First-principles data

| Formula | Space group | Case | Theory | Remark | Result |
|---|---|---|---|---|---|
| the gas-phase abstraction SiCl(CH3)3 + H → Si(CH3)3 + HCl | - | - | PBE0-D3(BJ)//ωB97X-D3(BJ) | - | ΔrH(298 K) 61.2 kJ mol⁻¹ |
| dissociation of adsorbed CHNH2 into adsorbed CHNH and adsorbed H on the Si-terminated (021) surface of C49-TiSi2 (indexed with a < c < b) | - | - | rev-vdW-DF2 | the surface itself rearranges | N-H bond length in the transition state (breaking bond) 1.39 Å; imaginary frequency of the transition state (magnitude, rigid slab) 1257 cm^-1; q_Bader(ads) at the TS -1.28 e; zero-point energy correction to the forward activation energy -0.20 eV |
| C | Fd-3m | in shear on (110) along [1-10], other stresses relaxed | DFT (PBEsol) | the same calculation in r2SCAN missed its lab check; another distortion may set in much earlier | ideal shear strength τ_max (first peak of true stress vs. strain) 131.3 GPa |
| free-standing (010) slab of polar orthorhombic (Pca21) Hf0.5Zr0.5O2 with 6 cation layers | - | [001] polar axis, Hf and Zr on alternating atomic planes, H2O adsorbed on both surfaces at 2 per 27 Å² each | r²SCAN+rVV10 | not checked against measurements; sensitive to the arrangement of H; the k-mesh can miss a band edge | electron affinity from the bulk CBM, averaged over both surfaces 2.44 eV |
| clean Cu(100) | - | ordered monolayer of the alkyne C20H38 (R-C≡CH → RCC* + ½ H2, R = octadecyl), packing density 3.94 molecules/nm², 1 per supercell | rev-vdW-DF2 | this kind of calculation missed its lab check; such tilts were far too large | chain tilt with respect to the substrate normal 47 deg |
| [Ga(C2H6O7P2)(OH)(H2O)3] in water | - | octahedral, singlet, ligand bound by 2 phosphoryl O, protonated at alcohol O and phosphoryl O ×2; ligand, in any protonation state: 1-hydroxyethane-1,1-diphosphonate | ωB97M-V/SMD//B3LYP-D4 with no outer waters | - | lowest Wiberg bond order from Ga to the ligand's phosphoryl O 0.45; highest Wiberg bond order from Ga to the ligand's phosphoryl O 0.46; Wiberg bond index (WBI) between Ga and the hydroxo ligand 0.56; Ga–Ow Wiberg bond index (min) 0.34; max. WBI(Ga–OH2) 0.37 |
| amorphous In-Ga-Zn oxide (In:Ga:Zn = 5:1:6) | - | In atom (bonded to 6 O; 3.61 Å from the defect) at an O vacancy (charge +2; the missing O was bonded to 4 In; nearest metals In at 1.8 Å, In at 2.2 Å, In at 2.2 Å, In at 2.8 Å and In at 3.6 Å) | DFT (r2SCAN) | such values missed their lab check, which had only other elements; a learned potential made the glass; includes a lasting rearrangement of the glass | QCC C_Q for In-115 253 MHz; asymmetry parameter η of the electric field gradient tensor 0.37 |
| product complex of the gas-phase protolysis Ru(C2H5)Cp(CO)2 + HI → Ru(C2H5)I(CO)2 + CpH | - | in the singlet electronic state | ωB97M-V//ωB97X-D3(BJ) | not checked against measurements | ΔH(298 K) relative to separated reactants 6.1 kJ mol⁻¹ |
| H-terminated Si(001)-(2×1) | - | band of the Ge-H stretch of GeH bonded to three Si (one mode per cell) at the reacting site after the step H* + H* → H2(g) (with one atom from each of two neighbouring top atoms that aren't dimerised (SiH-H and GeH-H); each site atom also has an outer H), supercell cross-section 2.4 nm² | rev-vdW-DF2 | not checked against measurements; the product may have lower forms | IIR per cell (E ⊥ surface) 24 km/mol |
| clean GaAs(001) with the c(4×4)β reconstruction | - | neutral Al atom on Ga's site, periodic surface cell, 1.28 nm² | RPBE//r²SCAN+rVV10 | r2SCAN+rVV10 missed its lab check | segregation energy from the ninth atomic layer to the third atomic layer (negative if favourable) 0.06 eV; segregation energy from the ninth atomic layer to the fifth atomic layer (negative if favourable) 0.00 eV; segregation energy from the ninth atomic layer to the seventh atomic layer (negative if favourable) 0.00 eV |
| GaAs | F-43m | under a constant hydrostatic tension of 2 GPa, in tension along [111], other stresses relaxed, stress and strain counted from the hydrostatic state | DFT (r2SCAN) | - | strain enthalpy at 13.8% tensile strain 136.8 meV/atom; strain enthalpy at 15% tensile strain 156.1 meV/atom; strain enthalpy at 17.5% tensile strain 193.0 meV/atom |
| gaseous GaClI2 | - | name: chlorodiiodogallium | binary-encounter-Bethe (BEB) theory on Hartree-Fock orbitals with an ωB97M-V threshold | not checked against measurements | Maxwellian-averaged ionization rate coefficient at an electron temperature of 2 eV 5.5e-16 m³/s; Maxwellian-averaged ionization rate coefficient at an electron temperature of 3 eV 4.4e-15 m³/s; Maxwellian-averaged ionization rate coefficient at an electron temperature of 5 eV 2.7e-14 m³/s; Maxwellian-averaged ionization rate coefficient at an electron temperature of 10 eV 1.3e-13 m³/s |
| amorphous In-Ga-Zn-O (In:Ga:Zn = 1:3:2) | - | O atom (bonded to 2 Ga and 1 Zn; 3.44 Å from the defect) at interstitial H (charge +1; as a hydroxyl; nearest metals Zn at 2.5 Å, In at 2.7 Å, Zn at 2.8 Å, Ga at 3.0 Å and Zn at 3.0 Å) | LAK on r²SCAN geometries | such values missed their lab check; a learned potential made the glass | electric quadrupole coupling constant C_Q of the O-17 nucleus 3.91 MHz |
| HF adsorbed on fluorinated MgO(111), with 13.1 bridging F per nm² | - | non-dissociative adsorption, θ = 1.09 nm⁻² | r²SCAN+rVV10 | - | E_def(surface) 0.02 eV; adsorbate strain energy (distortion/interaction analysis) 0.01 eV; adsorbate-slab interaction energy, excluding deformation energies -0.19 eV; nonlocal dispersion component of E_ads -0.05 eV; ΔZPE_ads 0.05 eV; ω_max of the adsorbate (harmonic) 3952 cm^-1 |
| dissociation of adsorbed HF into F* and H* on Ru(0001) at a F precoverage of 9.8 nm⁻² | - | cell cross-section 1.02 nm^2 | r²SCAN+rVV10//rev-vdW-DF2 | the same calculation in rev-vdW-DF2 missed its lab check on clean surfaces' barriers; an adsorbed state may be short-lived; the barrier may be too high, as the path starts above the reactants' lowest state; the layer rearranges into a higher form than its reference, and a lower one may exist | activation barrier relative to the adsorbed reactant 1.74 eV |
| gaseous Pt(CO)2 | - | name: dicarbonylplatinum | B2GP-PLYP-D3(BJ)//ωB97X-D3(BJ) | not checked against measurements | vertical IP 9.07 eV; EA_v 0.68 eV; adiabatic electron affinity (AEA) 0.88 eV; VDE (anion) 0.95 eV |